DFT results

Compound, Case, Functional, Remark, Result
Ge-Ge bond oxidation by aqueous peracetic acid (Ge cluster model GeF3-GeH3), "3 further explicit waters, etchant at 1 mol/L, an alternative to the lowest path found, multistep oxidation", PBE0-D3(BJ)/SMD//B3LYP-D4, this method missed its lab check; ωB97M-V's barriers for Ge and SiGe are far above those from measured etch rates, Gibbs energy barrier at 25 °C (largest rise from the reactants or any minimum reached first) 71.9 kJ/mol
"breaking of the silicon–oxygen bond of Si(OH)F2-OSiH3, a cluster mimicking SiO2, by the F⁻ anion with the NH4⁺ cation in water", "3 further explicit waters, etchant at 1 mol/L, its parts already together, associative path", ωB97M-V/SMD//B3LYP-D4, this method missed its lab check, "Gibbs energy barrier at 25 °C (largest rise from the reactants or any minimum reached first) 59.9 kJ/mol; log10 of the Eyring rate per bond in s⁻¹ (25 °C, 1 mol/L of preassociated etchant) 2.3"
NH4⁺-assisted Ga–N cleavage by aqueous HF2⁻ in the Ga(OH)2(H2O)-NHGa(OH)2(H2O) model of GaN, "3 further explicit waters, etchant at 1 mol/L, its parts already together, a path on which the metal first binds the new group", r2SCAN-D4/SMD//B3LYP-D4, "this method missed its lab check; the metal has fewer neighbors than in many solids, so may react far more easily than its film; the metal may hold too few waters; ωB97M-V's barriers on metals are below measured ones; forms with a further bridge, which can be much lower, were left out", "Gibbs energy barrier at 25 °C (largest rise from the reactants or any minimum reached first, even off the path) 66.3 kJ/mol; log10 of the Eyring rate per bond in s⁻¹ (25 °C, 1 mol/L of preassociated etchant) 1.2"
nucleophilic cleavage of the Ge–H bond in Ge(GeH3)2(OH)–H (a cluster model for Ge) by the F⁻ anion in aqueous media, "3 further explicit waters, etchant at 1 mol/L, a second alternative to the lowest path found, direct path with no adduct", r2SCAN-D4/SMD//B3LYP-D4, this method missed its lab check; ωB97M-V's barriers for Ge and SiGe are far above those from measured etch rates, Gibbs energy barrier at 25 °C (largest rise from the reactants or any minimum reached first) 127.5 kJ/mol
acid hydrolysis of the Si–N bond in the silicon nitride cluster model Si(NHSiH3)2F-NHSiH3 by H3O⁺ in aqueous solution, "3 further explicit waters, etchant at 1 mol/L, an alternative to the lowest path found, associative path", ωB97M-V/C-PCM//B3LYP-D4, this method missed its lab check; ωB97M-V's Si-N barriers are far below those from measured etch rates, Gibbs energy barrier at 25 °C (largest rise from the reactants or any minimum reached first) 45.4 kJ/mol
the aqueous cleavage of the Si-O bond of Si(OH)2F-OSi(OH)3 (a cluster model of SiO2) by HF with acetic acid, "3 further explicit waters, etchant at 1 mol/L, its parts already together, associative path", r2SCAN-D4/SMD//B3LYP-D4, this method missed its lab check, "Gibbs energy barrier at 25 °C (largest rise from the reactants or any minimum reached first) 33.7 kJ/mol; log10 of the Eyring rate per bond in s⁻¹ (25 °C, 1 mol/L of preassociated etchant) 6.9"
aqueous cleavage of the Si-O bond of Si(CH3)3-OSi(OH)3 (a cluster model of a silylated oxide or low-k film) by water, "3 further explicit waters, in pure water, direct path with no adduct", DLPNO-CCSD(T)/CBS//B3LYP-D4 plus ωB97M-V/SMD solvation, this method missed its lab check, "Gibbs energy barrier at 25 °C (largest rise from the reactants or any minimum reached first) 156.4 kJ/mol; log10 of the Eyring rate per bond in s⁻¹ (25 °C, in pure water) -14.6"
aqueous-phase water attack on the phosphosilicate glass (PSG) model cluster PO(OH)2-OPO(OH)2 with rupture of the P–O bond, "3 further explicit waters, in pure water, an alternative to the lowest path found, dissociative path", r2SCAN-D4/SMD//B3LYP-D4, "this method missed its lab check; rough, as a constrained structure stands in for a saddle", Gibbs energy barrier at 25 °C (largest rise from the reactants or any minimum reached first) 118.8 kJ/mol
"aqueous Hf(OH)3-OHf(OH)3 + OH⁻ reaction (Hf–O cleavage, HfO2 cluster model)", "1 further explicit water, etchant at 1 mol/L, hydrolysis", PBE0-D3(BJ)/SMD//B3LYP-D4, "this method missed its lab check; the metal has fewer neighbors than in many solids, so may react far more easily than its film; the metal may hold too few waters; with so few waters the separated reactants lie too high, so the etchant seems too reactive; ωB97M-V's barriers on metals are below measured ones; forms with a further bridge, which can be much lower, were left out", "Gibbs energy barrier at 25 °C (largest rise from the reactants or any minimum reached first) 48.5 kJ/mol; log10 of the Eyring rate per bond in s⁻¹ (25 °C, 1 mol/L of etchant) 4.3"
the aqueous cleavage of the Si-N bond of Si(NHSiH3)(OH)2-NHSiH3 (a cluster model of silicon nitride) by HF with H3O⁺, "3 further explicit waters, etchant at 1 mol/L, its parts already together, an alternative to the lowest path found, associative path", ωB97M-V/C-PCM//B3LYP-D4, "this method missed its lab check; rough, as a constrained structure stands in for a saddle; ωB97M-V's Si-N barriers are far below those from measured etch rates", Gibbs energy barrier at 25 °C (largest rise from the reactants or any minimum reached first) 38.5 kJ/mol
cleavage of the Ge–H bond in the germanium cluster model GeH2(GeH3)–H by HF in aqueous solution, "3 further explicit waters, etchant at 1 mol/L, direct path with no adduct", r2SCAN-D4/SMD//B3LYP-D4, this method missed its lab check; ωB97M-V's barriers for Ge and SiGe are far above those from measured etch rates, "Gibbs energy barrier at 25 °C (largest rise from the reactants or any minimum reached first) 128.8 kJ/mol; log10 of the Eyring rate per bond in s⁻¹ (25 °C, 1 mol/L of etchant) -9.8"
the aqueous cleavage of the B-O bond of B(OH)2-OB(OH)2 (a cluster model of B2O3) by HF, "3 further explicit waters, etchant at 1 mol/L, an alternative to the lowest path found, associative path", r2SCAN-D4/SMD//B3LYP-D4, this method missed its lab check, Gibbs energy barrier at 25 °C (largest rise from the reactants or any minimum reached first) 50.0 kJ/mol